DFT results

At the PBE+D3(BJ) level, Hf2S2TeSe [Pm] shows an E_mix (ref. HfSSe and HfSTe, both P21/m) of 4.485 meV/atom.